First-principles data

cubic Ge(110) with an orthorhombic Sb2Se3(101) overlayer, coincidence cell 3
functional: r2SCAN+rVV10
work of separation W_sep: 0.844 J/m²
minimum distance across the interface d_min: 2.47 Å
interface dipole: 0.254 eV